Task: estimate the r²SCAN result for TbYO₂(OH)₂ (Pm).
Answer: formation energy -2.9 eV per atom